With DFT (PBEsol), we obtain for SnZrCl6 (space group R-3) (+1.6% uniaxial strain along [0001], other dimensions held) a lowest optical phonon at the zone centre (negative if imaginary) of 48.37 cm⁻¹. With DFT (r2SCAN), we obtain for Ag2BeSiS4 (space group I-4) a density of 4.140 g/cm³, a mean distance to the nearest neighbour of 2.232 Å, a lattice constant a of 5.628 Å, a lattice constant c of 9.651 Å and a mean distance from the Si site to its 4 nearest neighbours of 2.138 Å. With MACE-MPA-0 (machine-learned potential), we obtain for ordered BaSrTiSe$_{2.5}$S$_{1.5}$ (space group P1, no. 1) a transverse speed of sound in a polycrystal of 1.786 km/s and an elastic Debye temperature of 189.3 K. Calculations on WPd$_4$ (space group I4/m, no. 87) with DFT (r2SCAN) yield a volume of 14.8 Å³/atom. With DFT (PBEsol), we obtain for MgAs$_2$O$_6$ (space group P-31m, no. 162) (remark: without LO-TO splitting) a highest zone-center phonon frequency of 725 cm-1. Calculations on RhPd (space group P4/mmm, no. 123) (on the lattice of RhNi) with vdW-DF2 yield a calculated band gap of 0.00 eV. With DFT (PBEsol), we obtain for Sr$_2$CuO$_3$ (space group Immm, no. 71) a formation energy of -2.16 eV/atom. With SevenNet-0 (machine-learned potential), we obtain for ScSbSe (space group P4/nmm) a shear modulus (Hill average) of 26.25 GPa, a Young's modulus (Hill average) of 68.41 GPa, an elastic constant C11 of 93.90 GPa, an elastic constant C12 of 54.90 GPa, an elastic constant C13 of 26.85 GPa and an elastic constant C33 of 116.0 GPa. Calculations on B3N2As (space group I-4m2) (at 5 GPa) with DFT (PBEsol) yield a volume of 8.0 Å³/atom. With DFT (r2SCAN), we obtain for AuZrPO$_5$ (space group C2/c, no. 15) (remark: doubtful) a hole mass (harmonic mean over directions) of 3.065 m_e. Calculations on Li$_3$InMn$_4$Sn$_4$ (space group I4mm, no. 107) with DFT (r2SCAN) yield a volume of 21.3 Å³/atom. Calculations on Mg$_2$C$_3$ (space group C2/m, no. 12) (+1.2% uniaxial strain along [001]) with hybrid DFT (HSE06) (remark: without LO-TO splitting) yield a highest zone-center phonon frequency of 1744 cm-1.